Crystal; Space group; Theory; VRH shear modulus G [GPa]; Hill-averaged Young's modulus [GPa]; Hill-averaged Poisson ratio; Longitudinal wave velocity of the polycrystalline aggregate [km/s]; Transverse acoustic velocity v_T in polycrystalline form [km/s]; θ_D from elastic constants [K]
orthorhombic scandium tin telluride (Sc2SnTe4); No. 65; PET-OMat-S (machine-learned potential); 24.95; 62.70; 0.257; 3.662; 2.095; 223.0